Simulation summary

amorphous InGaZnO$_4$ (a-InGaZnO$_4$), O atom (neighbours Zn at 1.93 Å (which has 5 O), Zn at 1.96 Å (4 O), Zn at 2.13 Å (4 O), In at 2.36 Å (6 O)), sample 8, generated by quenching, no defect introduced, smeared by 1 eV, energy axis anchored to the peak position measured for ZnO by r²SCAN with a full core hole (remark: not checked against measurements; a learned potential made the glass) -> O K-edge σ$_{abs}$ at peak 1 of 2 1.21 Mb, σ$_{peak}$ (O K-edge, 2nd of 2 peaks) 0.66 Mb